| Crystal | Symmetry | measured | Theory | Result |
|---|---|---|---|---|
| rhombohedral TiTaC$_{2}$ | R$\bar{3}$m, no. 166 | - | DFT (r2SCAN) | mass per unit volume 9.86 g/cm³; cohesive energy E$_{c}$ 7.86 eV/atom; total density of states (TDOS) at E$_{F}$ 0.28 per eV per atom |
| Mg3Be2Zr2N6 | R-3m | - | DFT (PBEsol) | mass per unit volume 4.58 g/cm³ |
| orthorhombic Cs$_{3}$AuPb$_{2}$Ge$_{2}$ | Pmmn, no. 59 | - | r2SCAN+rVV10 | mass per unit volume 6.18 g/cm³; ΔE vs. competing phases 26 meV/atom; cohesive energy E$_{c}$ 2.89 eV/atom |
| orthorhombic RbTlNi$_{3}$S$_{4}$ | Fmm2, no. 42 | - | r2SCAN+rVV10 | mass per unit volume 5.16 g/cm³; ΔE vs. competing phases -6 meV/atom; cohesive energy E$_{c}$ 4.04 eV/atom |
| monoclinic LuZrCl$_{7}$ | P2$_{1}$/m, no. 11 | - | DFT (PBE) | mass per unit volume 2.58 g/cm³; ΔE vs. competing phases 41 meV/atom; cohesive energy E$_{c}$ 4.28 eV/atom |
| cubic zinc tungstate | F$\bar{4}$3m, no. 216 | ZnWO4 (sanmartinite (wolframite type), P2/c): density 7.872 g/cm³ (298 K, X-ray density, X-ray diffraction) | DFT (r2SCAN) | mass per unit volume 3.37 g/cm³; ΔE vs. competing phases 83 meV/atom; cohesive energy E$_{c}$ 5.53 eV/atom |
| tetragonal bismuth copper oxysulfide | P4/nmm, no. 129 | - | r2SCAN+rVV10 | mass per unit volume 8.42 g/cm³; ΔE vs. competing phases -32 meV/atom; cohesive energy E$_{c}$ 3.96 eV/atom |
| PdIn | Fm-3m | - | DFT (r2SCAN) | mass per unit volume 9.19 g/cm³; ΔE vs. competing phases 251 meV/atom; cohesive energy E$_{c}$ 3.57 eV/atom; total density of states (TDOS) at E$_{F}$ 0.37 per eV per atom |
| tetragonal RbFeVS$_{4}$ | I$\bar{4}$, no. 82 | - | DFT (r2SCAN) | mass per unit volume 2.93 g/cm³; ΔE vs. competing phases 34 meV/atom; cohesive energy E$_{c}$ 4.15 eV/atom |
| cubic CsVCl$_{6}$ | F$\bar{4}$3m, no. 216 | - | DFT (r2SCAN) | mass per unit volume 2.50 g/cm³; ΔE vs. competing phases 27 meV/atom; cohesive energy E$_{c}$ 3.15 eV/atom |
| monoclinic TlCuW$_{2}$O$_{8}$ | P2, no. 3 | - | DFT (r2SCAN) | mass per unit volume 8.72 g/cm³; cohesive energy E$_{c}$ 5.47 eV/atom |
| monoclinic Na$_{3}$VCl$_{6}$ | P2$_{1}$/c, no. 14 | - | DFT (r2SCAN) | mass per unit volume 2.46 g/cm³; ΔE vs. competing phases 8 meV/atom; cohesive energy E$_{c}$ 3.47 eV/atom |
| Eu2Rh5B4 | Fmmm | - | DFT (r2SCAN) | mass per unit volume 9.33 g/cm³; ΔE vs. competing phases -10 meV/atom; cohesive energy E$_{c}$ 5.83 eV/atom; total density of states (TDOS) at E$_{F}$ 0.46 per eV per atom |
| tetragonal CaGd$_{2}$H$_{6}$ | I4/mmm, no. 139 | - | DFT (r2SCAN) | mass per unit volume 5.31 g/cm³; ΔE vs. competing phases 17 meV/atom; cohesive energy E$_{c}$ 3.38 eV/atom; total density of states (TDOS) at E$_{F}$ 0.21 per eV per atom |
| rhombohedral Ac$_{4}$Pd$_{5}$Bi | R$\bar{3}$m, no. 166 | - | DFT (PBE) | mass per unit volume 10.28 g/cm³; ΔE vs. competing phases 165 meV/atom; cohesive energy E$_{c}$ 4.28 eV/atom; total density of states (TDOS) at E$_{F}$ 0.53 per eV per atom |
| hexagonal Zr$_{2}$Fe$_{3}$Si | P6$_{3}$/mmc, no. 194 | - | DFT (r2SCAN) | mass per unit volume 7.15 g/cm³; ΔE vs. competing phases -4 meV/atom; cohesive energy E$_{c}$ 5.46 eV/atom; total density of states (TDOS) at E$_{F}$ 0.43 per eV per atom |
| orthorhombic RbPtTl$_{3}$Pb | Pmm2, no. 25 | - | hybrid DFT (HSE06) | mass per unit volume 8.51 g/cm³; ΔE vs. competing phases 59 meV/atom |
| tetragonal BaCrO$_{2}$ | P4/mmm, no. 123 | - | r2SCAN+U+rVV10 | mass per unit volume 5.98 g/cm³; ΔE vs. competing phases 69 meV/atom |
| tetragonal Tl$_{2}$InGaTe$_{4}$ | I$\bar{4}$2m, no. 121 | - | DFT (r2SCAN) | mass per unit volume 6.94 g/cm³; ΔE vs. competing phases 2 meV/atom |
| trigonal AcSbSiO$_{6}$ | P312, no. 149 | - | DFT (r2SCAN) | mass per unit volume 6.60 g/cm³; ΔE vs. competing phases 38 meV/atom; cohesive energy E$_{c}$ 5.79 eV/atom |
| orthorhombic Lu$_{12}$Ni$_{5}$Zn$_{2}$ | Imm2, no. 44 | - | DFT (r2SCAN) | mass per unit volume 10.09 g/cm³; ΔE vs. competing phases 46 meV/atom; cohesive energy E$_{c}$ 4.40 eV/atom; total density of states (TDOS) at E$_{F}$ 0.95 per eV per atom |
| rhombohedral HgCr$_{2}$O$_{7}$ | R$\bar{3}$c, no. 167 | - | r2SCAN+U | mass per unit volume 3.83 g/cm³ |
| hexagonal Sc$_{2}$RhAl$_{3}$ | P6$_{3}$/mmc, no. 194 | - | DFT (r2SCAN) | mass per unit volume 4.43 g/cm³; ΔE vs. competing phases -30 meV/atom; cohesive energy E$_{c}$ 4.86 eV/atom; total density of states (TDOS) at E$_{F}$ 0.32 per eV per atom |
| tetragonal Rb$_{3}$AlF$_{6}$ | I4/m, no. 87 | - | DFT (r2SCAN) | mass per unit volume 3.81 g/cm³; cohesive energy E$_{c}$ 4.52 eV/atom |
| trigonal KGdZr$_{4}$S$_{6}$ | P$\bar{3}$m1, no. 164 | - | DFT (r2SCAN) | mass per unit volume 5.18 g/cm³; ΔE vs. competing phases 183 meV/atom; cohesive energy E$_{c}$ 5.55 eV/atom; total density of states (TDOS) at E$_{F}$ 0.37 per eV per atom |
| orthorhombic MgHg$_{2}$Se$_{3}$ | Imm2, no. 44 | - | r2SCAN+rVV10 | mass per unit volume 6.56 g/cm³; ΔE vs. competing phases 36 meV/atom; cohesive energy E$_{c}$ 2.53 eV/atom |
| hexagonal strontium oxide | P6$_{3}$/mmc, no. 194 | SrO (Fm-3m): cohesive energy 1002 kJ/mol (heats of formation); SrO (rock-salt, Fm-3m): density 5.1 g/cm³ | DFT (r2SCAN) | mass per unit volume 4.24 g/cm³; ΔE vs. competing phases 86 meV/atom; cohesive energy E$_{c}$ 5.21 eV/atom |
| cubic Cs$_{2}$NaCmCl$_{6}$ | Fm$\bar{3}$m, no. 225 | - | DFT (r2SCAN) | mass per unit volume 3.87 g/cm³; ΔE vs. competing phases -17 meV/atom; cohesive energy E$_{c}$ 3.82 eV/atom |
| tetragonal CoFeGaO$_{4}$ | P4$_{1}$22, no. 91 | - | r2SCAN+U | mass per unit volume 5.62 g/cm³; ΔE vs. competing phases 21 meV/atom |
| rhombohedral Li$_{8}$IrO$_{6}$ | R$\bar{3}$, no. 148 | - | DFT (r2SCAN) | mass per unit volume 4.57 g/cm³; ΔE vs. competing phases 7 meV/atom; cohesive energy E$_{c}$ 4.26 eV/atom |
| cubic Pt$_{3}$Sb | Pm$\bar{3}$m, no. 221 | - | DFT (r2SCAN) | mass per unit volume 17.59 g/cm³; cohesive energy E$_{c}$ 4.98 eV/atom; total density of states (TDOS) at E$_{F}$ 1.13 per eV per atom |
| orthorhombic ordered HfI$_{1.5}$Br$_{1.5}$ | Pmmn, no. 59 | - | r2SCAN+D4 | mass per unit volume 5.68 g/cm³; ΔE vs. competing phases 8 meV/atom |